MgCl2O8 (space group P2_1/c, #14), (001) face, top layer a half-occupied layer of O, then a half-occupied layer of O, a half-occupied layer of Cl, a half-occupied layer of O, a half-occupied layer of O and Mg, from the bulk band edges
functional: r²SCAN
ionization potential: 9.23 eV

Nb6LuCl18 (space group R-3, #148), (01-12) face, top layer 2 Cl, then Cl
functional: r²SCAN+rVV10
tensile surface stress averaged over directions: 0.1 N/m

Al4InSb5 (space group Imm2, #44), Sn substituting for In
functional: r²SCAN+rVV10 with HSE06 band edges
unpaired electrons (charge +1): 0.00
unpaired electrons (charge 0): 1
unpaired electrons (charge -1): 0.00

HgMgTe2 (space group I-42d, #122), Te vacancy defect
functional: r²SCAN+rVV10 with HSE06 band edges
transition level above valence band (+2/0): 0.67 eV
transition level below conduction band (+2/0): 0.96 eV